DFT results

We ran hybrid DFT (HSE06) on Ba3MgTa2O9 [P63/mmc] and found that its formation energy is -3.09 eV/atom. When Cr3O8 [C2/m] is calculated with r²SCAN+U+rVV10, the highest magnetic moment on any atom is 1.63 μ_B, the saturation magnetization is 0.00 T and the energy of the lowest non-ferromagnetic order relative to the ferromagnetic state is -2 meV per magnetic atom. We ran r²SCANh on Cu2SiTe3 [Cc] and found that its formation energy is -0.16 eV/atom. When EuB2O4 [Pbcn] is calculated with hybrid DFT (HSE06), the mean free path above which phonons carry half of the heat at room temperature (Boltzmann transport, HSE06) is 7.0 nm and the 4-phonon scattering normalised by total scattering for heat-transporting modes at room temperature (phonon Boltzmann equation, HSE06 hybrid DFT) is 20.0 %.